Computed values

| Crystal | Case | Functional | Remark | Bulk energy change from the unstrained monoclinic (P21/c) phase to the parent crystal at the slab's strain [meV per cation] |
|---|---|---|---|---|
| unsupported 6-cation-layer HfO2 (001) slab cleaved from the tetragonal P42/nmc phase | indexed on a 3.6 × 3.6 × 5.2 Å cell, at +3% biaxial strain, bare | r2SCAN on r2SCAN+rVV10 geometries | not checked against measurements | 243.6 |
| a free-standing (011) film of 8 cation layers cut from polar orthorhombic (Pca21) Hf0.5Zr0.5O2 | polar axis c, Hf and Zr in alternate planes, at -3% biaxial strain, bare | LDA on r2SCAN+rVV10 geometries | not checked against measurements | 75.0 |